First-principles data

Q: What does r2SCAN+D3(BJ) give for NbV3Te8 in R-3m, #166?
A: The DOS near EF (about ±0.4 eV) is 0.590 states/eV per atom, the spin polarization around the Fermi energy is 48.18 % and the largest local spin magnetic moment μ_spin is 1.692 μ_B.

Q: What does DFT (PBEsol) give for Nb_Zr in Ba2ZrRhO6 in Fm-3m, #225 (1 out of 4) (remark: doubtful)?
A: The substitution energy E_sub is 0.81 eV.

Q: What does r2SCAN meta-GGA give for Ca7PbO4Po4 in I-42m, #121?
A: The directionally averaged hole effective mass (harmonic mean) is 0.474 m0 and the mixing energy relative to Pb2OPo and Ca2OPo in the P4/nmm structure is 29.66 meV atom⁻¹.

Q: What does HISS give for a (1 1 0)-oriented surface of V3Au2 in I4/mmm, #139 (t_film = 4.3 Å)?
A: The DOS near EF (about ±0.2 eV) is 0.560 states/eV per atom.

Q: What does DFT-LDA give for Mn2IrSi in F-43m, #216?
A: The net magnetic moment μ is 0.74 μB per atom.

Q: What does HISS give for a (11-20)-oriented surface of RbErO2 in R-3m, #166 (t_film = 3.4 Å)?
A: The largest local spin magnetic moment μ_spin is 2.943 μ_B.

Task: estimate the DFT (PBEsol) result for neutral V_Y (site 1 of 2) in CaLaY2Ru in P4/mmm, #123 (30-site supercell, all Δμ = 0 relative to the elemental phases).
Answer: formation energy E_f 1.58 eV

Q: What does HSE06 hybrid DFT give for W_Zr in ZrNi2Si2 in I4/mmm, #139 (1 out of 5)?
A: The DOS near EF (about ±0.4 eV) is 0.358 states/eV per atom.

Task: estimate the BEEF-vdW result for the (010) surface of Sn5GeSe6 in C2/m (12.5 Å film) (remark: doubtful: it includes the strain energy of another functional's geometry).
Answer: specific surface energy 0.18 J m⁻²

Q: What does r2SCAN meta-GGA give for a (1 1 0)-oriented surface of post-perovskite magnesium metagermanate in Cmcm, #63 (t_film = 10.8 Å)?
A: The IP is 6.64 eV.

Q: What does N12 give for Pb_Ta in C15 TaV2 in Fd-3m, #227 (1 out of 8)?
A: The DOS near EF (about ±0.4 eV) is 1.109 states/eV per atom.

Task: estimate the MACE-MPA-0 (machine-learned potential) result for CoPdSi4 in R-3m.
Answer: heat of formation -0.34 eV atom⁻¹

Q: What does DFT (PBEsol) give for Mn2ZrWO8 in Cmmm, #65 (remark: not the ground state)?
A: The G_Hill is 73.66 GPa, the VRH-averaged elastic modulus E is 189.6 GPa, the largest local spin magnetic moment μ_spin is 3.304 μ_B, the Poisson's ratio νH in the Hill approximation is 0.287, the longitudinal sound velocity vl (polycrystalline) is 6.268 km/s and the vt (polycrystal) is 3.426 km/s.

Q: What does BLYP give for a (0 1 0)-oriented surface of Ru3Ga2Al in Cmmm, #65 (t_film = 12.7 Å)?
A: The work function Φ is 4.15 eV.

Task: estimate the PET-OMat-S (machine-learned potential) result for TaW4Mo4 in I4/mmm, #139 (remark: without LO-TO splitting).
Answer: highest phonon wavenumber at q = 0 (without LO–TO splitting) 265 cm^-1

Q: What does r2SCAN meta-GGA give for neutral V_Sc (14-fold site) in Sc3Se in P1, #1 (supercell of 32 atoms)?
A: The DOS near EF (about ±0.4 eV) is 1.086 states/eV per atom.

Q: What does HSE12 give for Sc3Ir2Zn in P4/mmm, #123 (remark: doubtful)?
A: The DOS near EF (about ±0.2 eV) is 0.200 states/eV per atom.

Q: What does PBEsol+SOC give for a (0 0 1)-oriented surface of Cs2PuO2Cl4 (dicesium plutonyl tetrachloride) in C2/m, #12 (t_film = 5.9 Å) (remark: doubtful: differences from other cells or methods may come from unequal k-meshes, smearings or other settings)?
A: The theoretical band gap Eg is 0.25 eV.

Q: What does DFT (PBEsol) give for As substituting for S (site 5 of 5) in MgZn5S5Te in P3m1 (1 in 15)?
A: The theoretical widest gap in the density of states around EF is 0.942 eV and the theoretical electronic gap between occupied and empty levels is 0.000 eV.

Task: estimate the optB88-vdW result for vanadium replacing Hf (14-fold site) in Hf4NiGe4 in C2/m, #12 (1 out of 12) (remark: doubtful: it includes the strain energy of another functional's geometry).
Answer: substitution energy E_sub 1.60 eV

Q: What does HSE06 hybrid DFT give for a (1 1 0)-oriented surface of NiAlGe in F-43m, #216 (t_film = 5.9 Å)?
A: The DOS near EF (about ±0.2 eV) is 0.297 states/eV per atom.

Q: What does r2SCAN meta-GGA give for I_Te (site 1 of 2) in MgCu2SiSTe3 in Cm, #8 (1 out of 12)?
A: The theoretical widest gap in the density of states around EF is 0.512 eV and the theoretical electronic gap between occupied and empty levels is 0.512 eV.

Q: What does HSE06 hybrid DFT give for a (0 1 0)-oriented surface of La2NiPtO6 in P2_1/c, #14 (t_film = 8.5 Å)?
A: The net magnetic moment μ is 0.07 μB per atom.

Task: estimate the DFT (PBEsol) result for CoPt2Pd in R-3m.
Answer: atomic volume 14.0 Å³/atom